First-principles data

crystal	functional	remark	maximum binding energy over all sites, relative to the free atom (positive = bound) [eV]	energy of the lowest-energy site referenced to the adatom on the pristine sheet [eV]
one Y atom on a free-standing 1H-WS2 monolayer with an S tetravacancy, two adjacent sites vacant in both the top and bottom faces	rev-vdW-DF2 on r2SCAN+rVV10 geometries	the same calculation in r2SCAN+rVV10 missed its lab check; a lower state that displaces an atom of the sheet isn't counted	5.26	-3.34